| formula | symmetry | theory | density of states within about 0.2 eV of the Fermi level [states/eV per atom] |
|---|---|---|---|
| tetragonal TiTaNbC₃ (titanium tantalum niobium carbide) | No. 107 | PBE | 0.334 |
| tetragonal La₂Ti₃AuSi₄ (lanthanum titanium gold silicide) | No. 115 | r²SCAN | 0.814 |